First-principles data

C4 Ti1 W3 (R3m), species: O2 / r²SCAN / energy given off on taking up O2 7.89 eV per molecule / mass that the first step takes up as O2 4.9 %
Al1 Hf9 Si4 (Fmmm), species: O2 / r²SCAN / energy given off on taking up O2 11.06 eV per molecule / mass that the first step takes up as O2 0.6 %
B2 Nb2 W1 (P4/mbm), species: O2 / r²SCAN / energy given off on taking up O2 7.54 eV per molecule / mass that the first step takes up as O2 32.7 %
Ir2 O1 Ti3 V1 (Fd-3m), species: O2 / r²SCAN / energy given off on taking up O2 9.97 eV per molecule / mass that the first step takes up as O2 0.9 %
AlB2-type ScB2, species: O2 / r²SCAN / energy given off on taking up O2 9.48 eV per molecule / mass that the first step takes up as O2 44.1 %